Calculated properties

AM05 run on NaTlO [Pmmn, no. 59], Pb_Tl, 1 of 8 replaced (remark: doubtful: the moment doesn't fit the electron count, so bands are partly filled on this k-mesh) finished: net spin magnetic moment per cell = 0.557 μ_B, highest spin moment of any atom = 0.137 μ_B
r²SCAN run on Mg2HfTi3O10 [Cm], V substituting for Ti (site 3 of 3), 16.7% V finished: net spin magnetic moment per cell = 1 μ_B, highest spin moment of any atom = 0.793 μ_B
PBEsol run on LiBa4Ta3O12 [Im-3m, no. 229], Vac_O× (5-fold site), 40-atom supercell (remark: doubtful: the moment doesn't fit the electron count, so bands are partly filled on this k-mesh) finished: net spin magnetic moment per cell = 1.485 μ_B, highest spin moment of any atom = 0.133 μ_B
PBEsol+SOC run on Cs2NaMnH6 [P-3m1, no. 164], Vac_Mn×, 60-atom supercell finished: net spin magnetic moment per cell = 13 μ_B, highest spin moment of any atom = 3.000 μ_B, maximum absolute local orbital moment = 0.011 μ_B
LDA run on Ba5Pd2Sn [Fmmm, no. 69], K_Ba (site 3 of 3), 1 of 20 replaced (remark: doubtful) finished: net spin magnetic moment per cell = 0.016 μ_B, highest spin moment of any atom = 0.001 μ_B
PBEsol run on NaBaIrH6 [F-43m, no. 216], Vac_Ba×, 72-atom supercell finished: net spin magnetic moment per cell = 2 μ_B, highest spin moment of any atom = 0.235 μ_B
r²SCAN run on MgZnSe2 [P3m1, no. 156], Sb_Se (site 6 of 6), with 5.56% antimony finished: net spin magnetic moment per cell = 1 μ_B, highest spin moment of any atom = 0.286 μ_B
SCAN run on Mg3Pb3P2TeO14 [P321, no. 150], Ge_P, 1 of 4 replaced (remark: doubtful: the moment doesn't fit the electron count, so bands are partly filled on this k-mesh) finished: net spin magnetic moment per cell = 0.842 μ_B, highest spin moment of any atom = 0.084 μ_B
LDA run on silica [Ibam, no. 72], Ir_Si (site 1 of 2), with 16.7% iridium finished: net spin magnetic moment per cell = 1 μ_B, highest spin moment of any atom = 0.605 μ_B
LDA run on SiWO5 [C2/c, no. 15], Ga_Si, 1 of 4 replaced finished: net spin magnetic moment per cell = 0.983 μ_B, highest spin moment of any atom = 0.079 μ_B
PBEsol run on Sr3CaF8 [I4/mmm], neutral Sr vacancy (site 2 of 2), 48-atom cell finished: net spin magnetic moment per cell = 2 μ_B, highest spin moment of any atom = 0.178 μ_B
r2SCAN+rVV10 run on SrAgCrSe3 [P2_1/m, no. 11], Vac_Cr×, 24-atom supercell (remark: doubtful: the moment doesn't fit the electron count, so bands are partly filled on this k-mesh) finished: net spin magnetic moment per cell = 7.322 μ_B, highest spin moment of any atom = 3.033 μ_B
r2SCAN+D3(BJ)-ATM run on RbRuCl6 [R-3m, no. 166], F_Cl, 1 of 24 replaced finished: net spin magnetic moment per cell = 0.000 μ_B, highest spin moment of any atom = 1.885 μ_B
LDA run on InGa3AlN5 [Imm2, no. 44], Vac_In×, 50-atom supercell finished: net spin magnetic moment per cell = 3.002 μ_B, highest spin moment of any atom = 0.441 μ_B
PBEsol+D3(BJ) run on Cd2Zn3S2Se3 [Imm2, no. 44], Sb_Zn (next to 2 S and 2 Se), 1 of 9 replaced (remark: doubtful: the moment doesn't fit the electron count, so bands are partly filled on this k-mesh) finished: net spin magnetic moment per cell = 0.816 μ_B, highest spin moment of any atom = 0.186 μ_B
PBEsol run on Cd3ZnS2Se2 [Amm2, no. 38], Vac_Cd× (next to 4 S and 2 Se), 32-atom supercell (remark: doubtful: the moment doesn't fit the electron count, so bands are partly filled on this k-mesh) finished: net spin magnetic moment per cell = 0.836 μ_B, highest spin moment of any atom = 0.200 μ_B